| compound | system | method | remark | result |
|---|---|---|---|---|
| Ni(tmeda)Cl2 adsorbed on Al/Ni-terminated NiAl(110) precovered with 12.2 Al per nm² | 1.64 nm² cell, tmeda: tetramethylethylenediamine | optB88-vdW//rev-vdW-DF2 | the same calculation in rev-vdW-DF2 missed its lab check on clean surfaces; an adsorbed state may be short-lived; it may split as it lands | adsorption energy, with more negative values meaning stronger binding -2.19 eV; adsorption energy relative to that on the clean surface (positive = destabilized) -0.42 eV |
| hexafluoroacetylacetone (enol) adsorbed on Ge(100)-(2×1), with one Cl on each dimer atom | not dissociated, surface concentration 0.78E14 cm-2 | HSE06-D3//r2SCAN+rVV10 | not checked against measurements | E_ad (negative values indicate attraction to the surface) -0.35 eV |
| SiMe3Cl adsorbed on a free monolayer of WSe2 | not dissociated, surface concentration 0.66E14 cm-2 | r2SCAN+rVV10 in VASP | not checked against measurements | E_ad (negative values indicate attraction to the surface) -0.38 eV |
| InMe3 adsorbed on amorphous SiO2 with 4.1 Si-CH3 per nm² | not dissociated, surface concentration 0.69E14 cm-2 | rev-vdW-DF2//r2SCAN+rVV10 | not checked against measurements; one small patch, and a learned potential made the glass; at best metastable, as a reacted form is lower in r2SCAN+rVV10 | E_ad (negative values indicate attraction to the surface) -0.59 eV |
| SiH3(NMe2) adsorbed on AlN(0001), with NH2 on three in four of the top Al atoms and NH3 on the rest | coverage 1.00 per nm², intact | ωB97M-V//r2SCAN+rVV10 | not checked against measurements; the slab has an unscreened polarization field | E_ad (negative values indicate attraction to the surface) -0.56 eV |
| Al(CH3)3(ads) on Ru(10-11) | - | RPBE//rev-vdW-DF2 | the same calculation in rev-vdW-DF2 missed its lab check; some starts fell apart, so it may be short-lived | adsorption energy, with more negative values meaning stronger binding -1.08 eV; formation energy (reference species: Al(s), CH4(g), H2(g)) 1.03 eV |
| AlCl3 on beta-Si3N4 (0001) having 6.0 NH2/nm² plus 6.0 NH/nm² | not dissociated, surface concentration 0.67E14 cm-2 | CCSD(T)-corrected RPA+rSE//r2SCAN+rVV10 | not checked against measurements; counts from the monomer, though the vapour can be largely dimers | E_ad (negative values indicate attraction to the surface) -2.30 eV |
| NH3 adsorbed on Si(111), with one F on each top Si atom | coverage 0.87 per nm², intact | RPBE-D3//r2SCAN+rVV10 | not checked against measurements; an idealized termination | E_ad (negative values indicate attraction to the surface) -0.31 eV |
| GaMe3 adsorbed on GaN(0001), with OH on three in four of the top Ga atoms and H2O on the rest | not dissociated, surface concentration 0.95E14 cm-2 | rev-vdW-DF2//r2SCAN+rVV10 | not checked against measurements; the slab has an unscreened polarization field; the surface is metastable, as it has a lower form; a bond of the surface opens | E_ad (negative values indicate attraction to the surface) -0.66 eV |
| NH3 adsorbed on bare InP(110) | coverage 0.68 per nm², intact | RPA+rSE@PBEsol//r2SCAN+rVV10 | this method missed its lab check | E_ad (negative values indicate attraction to the surface) -1.18 eV |
| adsorption system of NF3 on hydroxylated Y2O3(111) (bixbyite), 3.1 bridging OH nm^-2 | not dissociated, surface concentration 0.52E14 cm-2 | rev-vdW-DF2//r2SCAN+rVV10 | not checked against measurements; at best metastable, as a reacted form is lower in r2SCAN+rVV10 | E_ad (negative values indicate attraction to the surface) -0.30 eV |
| MoOCl4 adsorbed on hydroxylated α-Al2O3(0001), with 15.3 bridging OH per nm² | coverage 0.73 per nm², intact | RPBE-D3//r2SCAN+rVV10 | not checked against measurements; a bond of the surface opens | E_ad (negative values indicate attraction to the surface) -0.87 eV |
| SiBr4 adsorbed on Si0.5Ge0.5(100)-(2×1), with one H on each dimer atom | coverage 0.82 per nm², intact | rev-vdW-DF2//r2SCAN+rVV10 | not checked against measurements; one random arrangement of the alloy | E_ad (negative values indicate attraction to the surface) -0.36 eV |
| MoCp(CO)2(NO) adsorbed on Mo(110) precovered with 1.1 (Cp) per nm² | 1.75 nm² cell | r2SCAN+rVV10//rev-vdW-DF2 | the same calculation in rev-vdW-DF2 missed its lab check on clean surfaces; it may split as it lands | adsorption energy, with more negative values meaning stronger binding -6.87 eV |
| CH2NH adsorbed on Si-terminated tetragonal MoSi2(112) | - | RPBE//rev-vdW-DF2 | the same calculation in rev-vdW-DF2 missed its lab check | adsorption energy, with more negative values meaning stronger binding -1.12 eV; formation energy relative to CH4(g), NH3(g) and H2(g) 1.34 eV |
| HF adsorbed on aminated monoclinic HfO2(001), with 3.8 bridging NH2 and 3.8 bridging OH per nm² | coverage 0.95 per nm², intact | RPA+rSE@PBEsol//r2SCAN+rVV10 | not checked against measurements; the surface is metastable, as it has a lower form; at best metastable, as a reacted form is lower in r2SCAN+rVV10 | E_ad (negative values indicate attraction to the surface) -0.41 eV |